formula, case, method, remark, C_Q (e²qQ/h) of ¹¹⁵In [MHz]
a-InGaZnO4 obtained at a quenching rate of 270 K ps⁻¹, "In atom (bonded to 5 O; 3.71 Å from the defect) at interstitial H (charge +1; as a hydroxyl; nearest metals Ga at 2.5 Å, In at 2.7 Å, Zn at 3.0 Å, In at 3.2 Å and Ga at 3.6 Å)", LAK on r2SCAN geometries, "such values missed their lab check, which had only other elements; a learned potential made the glass", -167